PET-OMAD-S (machine-learned potential) run on W2ReO9 (Cmmm) finished: lowest optical phonon at the zone centre (negative if imaginary) = -53.37 cm⁻¹
GGA-PBEsol run on cubic strontium titanate, +2% uniaxial strain along [110], other dimensions held finished: lowest optical phonon at the zone centre (negative if imaginary) = -148.2 cm⁻¹, mean electronic relative permittivity = 6.420 [experimental value: unstrained SrTiO3 (perovskite, Pm-3m): electronic permittivity 5.2]
Stillinger-Weber (force field) run on Hg2STe (P-4m2), on the lattice of Cd2STe finished: lowest optical phonon at the zone centre (negative if imaginary) = 63.87 cm⁻¹
PET-OMAD-S (machine-learned potential) run on MgAgInSn (F4̄3m) finished: lowest optical phonon at the zone centre (negative if imaginary) = 60.82 cm⁻¹
GGA-PBEsol run on titanium orthosilicate (F4̄3m), started as I-4 finished: lowest optical phonon at the zone centre (negative if imaginary) = 17.73 cm⁻¹, mean electronic relative permittivity = 2.597, long-wavelength refractive index (mean over directions) = 1.612, birefringence (extraordinary less ordinary index) = 0.000
r2SCAN+rVV10 run on AlBNP (P6̄m2) finished: lowest optical phonon at the zone centre (negative if imaginary) = 100.6 cm⁻¹
MACE-MPA-0 (machine-learned potential) run on ordered SnTe₁.₅S₀.₅ (R3̄m) finished: lowest optical phonon at the zone centre (negative if imaginary) = 31.08 cm⁻¹
GGA-PBEsol run on ordered Zr₀.₅Hf₀.₅O₂ (P2₁/c), -0.75% uniaxial strain along [001] finished: lowest optical phonon at the zone centre (negative if imaginary) = 84.68 cm⁻¹
GFN1-xTB (tight binding) run on wurtzite AlP (P63mc), -2.4% biaxial strain in the (11-20) plane finished: lowest optical phonon at the zone centre (negative if imaginary) = 87.07 cm⁻¹
MACE-MPA-0 (machine-learned potential) run on ordered In₀.₅Ga₀.₅AlO₃ (Cm) finished: lowest optical phonon at the zone centre (negative if imaginary) = 82.63 cm⁻¹
GGA-PBEsol run on InGaY2N4 (P-42m) finished: lowest optical phonon at the zone centre (negative if imaginary) = 116.5 cm⁻¹
r2SCAN+D3(BJ) run on trigonal tellurium, at 1.5 GPa finished: lowest optical phonon at the zone centre (negative if imaginary) = 89.28 cm⁻¹
r²SCAN run on TaWAl (P6̄m2) finished: lowest optical phonon at the zone centre (negative if imaginary) = -184.6 cm⁻¹
GGA-PBEsol run on ordered Sc₀.₅Ga₀.₅N (P3m1) finished: lowest optical phonon at the zone centre (negative if imaginary) = 146.0 cm⁻¹
SevenNet-l3i5 (machine-learned potential) run on Y₂InHf₂N₅ (R3̄m) finished: lowest optical phonon at the zone centre (negative if imaginary) = -41.35 cm⁻¹
PET-OMAD-S (machine-learned potential) run on NiCu₂Zn (P4/mmm) finished: lowest optical phonon at the zone centre (negative if imaginary) = 167.2 cm⁻¹
LDA run on 1T-PtSe2 (P-3m1), -0.75% biaxial strain in the (0001) plane finished: lowest optical phonon at the zone centre (negative if imaginary) = 167.1 cm⁻¹
PET-OMAD-S (machine-learned potential) run on ordered InP₀.₂₅As₀.₂₅Sb₀.₅ (R3m) finished: lowest optical phonon at the zone centre (negative if imaginary) = 27.65 cm⁻¹
PET-OMat-S (machine-learned potential) run on ordered Mg₀.₅Zn₀.₅ (Fd3̄m) finished: lowest optical phonon at the zone centre (negative if imaginary) = 93.64 cm⁻¹
SevenNet-0 (machine-learned potential) run on LaFeSi (P4/nmm), -4.5% uniaxial strain along [001], other dimensions held finished: lowest optical phonon at the zone centre (negative if imaginary) = 70.58 cm⁻¹
GGA-PBEsol run on PbSrTi2O6 (Amm2) finished: lowest optical phonon at the zone centre (negative if imaginary) = 29.81 cm⁻¹
GGA-PBE run on zinc metastannate (C2/m) finished: lowest optical phonon at the zone centre (negative if imaginary) = 72.79 cm⁻¹
MACE-MPA-0 (machine-learned potential) run on Y2STe2 (P-6m2) finished: lowest optical phonon at the zone centre (negative if imaginary) = 32.85 cm⁻¹
Stillinger-Weber (force field) run on Cd₂ZnSeTe₂ (P3m1) finished: lowest optical phonon at the zone centre (negative if imaginary) = 25.71 cm⁻¹